With r2SCAN meta-GGA, we obtain for Zr2Os3Zn (P63/mmc) a volume of 16.6 A^3/atom.
With r2SCAN meta-GGA, we obtain for BaFe₂O₄ (I4₁/a) a magnetic moment per atom of 0.00 Bohr magnetons per atom.
With r2SCAN meta-GGA, we obtain for Al₂TaO₅ (P-1) a magnetic moment per atom of 0.00 Bohr magnetons per atom.
With r2SCAN meta-GGA, we obtain for Ti2V4CoGa3 (R3m) a largest atom-resolved magnetic moment of 1.65 μ_B, a saturation magnetisation μ_0M_s of 0.29 T and a spin polarization ratio at the Fermi energy (absolute value) of 36 %.
Calculations on ZrSe₄ (P2₁) with r2SCAN+rVV10 yield a ΔE_f of -0.98 eV atom⁻¹.
With r2SCAN+U, we obtain for BaW2O6 (C2/m) a ΔE_f of -2.47 eV atom⁻¹.
Calculations on the SrV₃Sb₄ (001) surface (Fmmm) with GGA-PBEsol yield a workfunction of 2.54 eV.
With r2SCAN meta-GGA, we obtain for Ni₂Pd₃Cu₃ (P4mm) a shear modulus of 55 GPa and a tensile modulus of 149 GPa.
With r2SCAN meta-GGA, we obtain for CrGe3 (P42/mnm) a magnetic moment per atom of 0.00 Bohr magnetons per atom.
With r2SCAN meta-GGA, we obtain for SrRhAl (P-6m2) a volume of 24.3 A^3/atom.
With PBEsol+DMFT at 600 K with a fixed double counting, we obtain for LuMnCoSi₂ (P4/nmm) (double counting: fixed, bands: pbesol, kelvin: 600) a magnetic-ion share of the DMFT DOS at the gap edge where that share is smaller (0 if gapless or if a wide band sets the gap) of 0.00 %.
With r2SCAN meta-GGA, we obtain for AcZr₅Ga₃ (Pbcm) (remark: the magnetic order is undecided) a largest atom-resolved magnetic moment of 0.17 μ_B, a saturation magnetisation μ_0M_s of 0.01 T, a spin polarization ratio at the Fermi energy (absolute value) of 5 % and a lowest energy among non-FM spin configurations, referenced to FM of 3 meV per magnetic atom.
With r2SCAN+rVV10, we obtain for Ag₃ZrNbS₅ (P3m1) a volume of 19.6 A^3/atom.
With r2SCAN meta-GGA, we obtain for Ti₆AlC₄ (Cmcm) a ρ of 4.53 g/cm³, an E_compound − E_competing phases of 54 meV per atom, an atomization energy per atom of 6.49 eV atom⁻¹ and a total DOS at the Fermi energy of 0.41 per eV per atom.
Calculations on the KVO₃ (120) surface (Pbcm) with r2SCAN meta-GGA yield an E_vac − E_VBM of 7.17 eV.
With r2SCAN+rVV10, we obtain for InGeSb (P3) a ΔE_f of -0.09 eV atom⁻¹.
Calculations on Pd₂PtCuHg₂ (P4mm) with r2SCAN meta-GGA yield a magnetic moment per atom of 0.00 Bohr magnetons per atom.
With r2SCAN meta-GGA, we obtain for Mg₂Cr₃VS₈ (R-3m) (remark: not an altermagnet) a current spin polarization P (maximized over direction) of 0.00 %, a largest altermagnetic splitting between spin-up and spin-down bands of 0.00 eV and an average altermagnetic spin splitting of 0.000 eV.
Calculations on CuOs₂O₆ (P4₂/mnm) with r2SCAN+U yield a largest atom-resolved magnetic moment of 0.34 μ_B, a saturation magnetisation μ_0M_s of 0.00 T, a spin polarization ratio at the Fermi energy (absolute value) of 0.00 % and a lowest energy among non-FM spin configurations, referenced to FM of -6 meV per magnetic atom.
With r2SCAN meta-GGA, we obtain for ScNiGa (Pnma) a volume of 15.5 A^3/atom.
Calculations on LaGaTe₃ (Cmcm) with r2SCAN+rVV10 yield a ΔE_f of -1.02 eV atom⁻¹.
With r2SCAN+rVV10, we obtain for Fr5InTe4 (I222) a calculated energy band gap of 1.66 eV.
With r2SCAN meta-GGA, we obtain for Ba₃BiSnO₄ (Cmcm) a magnetic moment per atom of 0.00 Bohr magnetons per atom.
With r2SCAN meta-GGA, we obtain for CoSn (P6₃/mmc) (remark: the magnetic order is undecided) a largest atom-resolved magnetic moment of 1.35 μ_B, a saturation magnetisation μ_0M_s of 0.00 T, a spin polarization ratio at the Fermi energy (absolute value) of 0.00 % and a lowest energy among non-FM spin configurations, referenced to FM of -3.3 meV per magnetic atom.